DFT results

[r2SCAN with a full core hole] a-InGaZnO4 (low density, 5.53 g/cc), O atom (of a hydroxyl; neighbours In at 2.06 Å (which has 5 O), In at 2.10 Å (6 O); H at 0.988 Å; 0.99 Å from the defect) at interstitial H (charge +1; as a hydroxyl; nearest metals In at 2.6 Å, In at 2.6 Å, Ga at 2.8 Å, Zn at 3.1 Å and In at 3.1 Å) (remark: such values missed their lab check; a learned potential made the glass; includes a lasting rearrangement of the glass): defect-induced shift of the same atom's O K-edge onset = 1.30 eV, centre-of-gravity shift of the O K-edge absorption spectrum with respect to the same atom in the defect-free cell = 1.13 eV
[LAK with a full core hole on r2SCAN geometries] amorphous InGaO_x (In/Ga = 1/2), O atom (neighbours Ga at 1.80 Å (which has 4 O), Ga at 1.83 Å (4 O), In at 2.22 Å (4 O); 3.0 Å from the defect) at an O vacancy (charge 0; the missing O was bonded to 1 In and 3 Ga; nearest metals In at 1.8 Å, Ga at 1.9 Å, Ga at 2.3 Å, Ga at 2.3 Å and Ga at 3.2 Å) (remark: such values missed their lab check; a learned potential made the glass): defect-induced shift of the same atom's O K-edge onset = -0.63 eV, centre-of-gravity shift of the O K-edge absorption spectrum with respect to the same atom in the defect-free cell = 0.23 eV
[r2SCAN with a full core hole] amorphous GaZnO_x (Ga/Zn = 1/1), O atom (neighbours Ga at 1.81 Å (which has 4 O), Zn at 1.87 Å (3 O), Zn at 1.93 Å (4 O); 3.08 Å from the defect) at an O vacancy (charge +2; the missing O was bonded to 3 Ga; nearest metals Ga at 1.8 Å, Ga at 2.2 Å, Ga at 2.5 Å, Zn at 2.9 Å and Zn at 3.8 Å) (remark: such values missed their lab check; a learned potential made the glass; includes a lasting rearrangement of the glass): defect-induced shift of the same atom's O K-edge onset = 0.00 eV, centre-of-gravity shift of the O K-edge absorption spectrum with respect to the same atom in the defect-free cell = 0.13 eV